orthorhombic ordered In₀.₇₅Ga₀.₂₅Sb₀.₇₅As₀.₂₅ in Amm2, no. 38; PET-OMAD-S (machine-learned potential); elastic Debye temperature θD: 203.5 K
MnCo2Ge in Fm-3m; DFT-PBEsol; volume: 11.3 Å^3/atom